First-principles data

When trigonal Te (+1.2% [0001] uniaxial strain) is calculated with r²SCAN, the lowest Γ-point phonon frequency excluding acoustic modes (imaginary reported as negative) is 81.61 cm^-1.

We ran LDA on Hf2SnSiO8 (I-4m2) and found that its computed band gap Eg is 3.58 eV.

We ran GGA-PBE on Ge3C (Cm, monoclinic) and found that its calculated density is 5.407 g/cm3, its mean distance to the closest neighbouring atom is 2.068 Å, its cell length a is 12.10 Å, its unit-cell parameter b is 3.662 Å, its c lattice constant is 10.56 Å and its lattice angle β of the conventional cell is 115.1 deg.

When a 2D sheet of GeS (strained +1% along both in-plane axes) is calculated with CHGNet 0.3.0 (machine-learned potential), the strain energy is 0.638 meV per atom and the mean normal membrane stress (tension positive) is 0.218 N/m.